DFT results

* V4GaGeC2 [P-6m2, no. 187], (11-20) facet, d_slab = 5.9 Å: HSE12 computed band-gap energy 0.00 eV
* ZrTa2WC4, slab model of the (11-20) surface, about 8 Å thick, with hafnium in place of the outermost tantalum: r2SCAN computed band-gap energy 0.00 eV
* BeSnSb2 [I-42d, no. 122], (110) facet, d_slab = 10.7 Å: r2SCAN computed band-gap energy 0.15 eV
* KICl2 [C2/c, no. 15]: sX-LDA computed band-gap energy 2.90 eV
* YRh2PdGa4 [R-3m, no. 166], (11-20) facet, d_slab = 6.3 Å: HSE06 computed band-gap energy 0.00 eV
* PbAt2 [R-3m], sheet, 1 layer: r2SCAN+rVV10 computed band-gap energy 2.38 eV
* Au2Cu3Al2, slab model of the (001) surface, ~13 Å thick, indexed on the ordered crystal's axes, outermost Al replaced by In: r2SCAN computed band-gap energy 0.00 eV
* TiNb5W2Co4 [I4/mmm, no. 139]: optB88-vdW computed band-gap energy 0.00 eV
* Cu2SiS3 [Cmc21], (110) surface, 10.9 Å film: HSE06 computed band-gap energy 2.54 eV [experiment: bulk Cu2SiS3 (phase not stated): band gap 2.56 eV]
* NaLi3Be4Sb4 [I4mm, no. 107]: DD-RSH-CAM computed band-gap energy 1.14 eV
* Ag2GeSTe2 [Cmc21, no. 36]: TM computed band-gap energy 0.18 eV
* ScHf4Rh5 [P4/mmm], (110) surface, 4.6 Å film: PBEsol computed band-gap energy 0.00 eV